DFT results

| formula | space group | functional | result |
|---|---|---|---|
| Ta2W2B | Cmcm | r²SCAN | shear modulus 138 GPa; modulus of elasticity 356 GPa |
| HgGa2S2 | P-6m2 | r2SCAN+rVV10 | average volume per atom 24 A^3/atom |
| Mo3C2 | R-3c | r²SCAN | magnetic moment per atom 0.0 μB/atom |
| Cs2Cl | P-3m1 | vdW-DF3-opt2 | E_form -1.4 eV per atom |